rearranged form of amorphous HfO2 with F, then modified (added HF: 3.3 per nm²), recoil ejection of OH from the surface, single trajectory, recoil energy 8.114 eV, whole OH group kicked along the outward surface normal, 3 O–Hf bonds to the surface, group's O atom 3.07 Å below the topmost atom, 1.19 nm² cell, 0 K / r2SCAN molecular dynamics (remark: a learned potential made the glass) / spin magnetic moment within the atom-centered spheres of the OH at 77.11 fs into the trajectory 0.63 μ_B / spin magnetic moment within the atom-centered spheres of the OH at 98.53 fs into the trajectory 0.64 μ_B